| formula | functional | remark | activation barrier from the adsorbed reactant [eV] | energy of the transition state relative to the gas-phase reactant [eV] |
|---|---|---|---|---|
| SiI₂(CH₃)₂(a) → SiI₂CH₃(a) + CH₃(a) on the copper (111) surface | rev-vdW-DF2 | this method missed its lab check; the path may rise further; only an estimate, as no saddle converged; further bonds break past the saddle; the top lies below the separated reactants or products | 0.36 | -0.39 |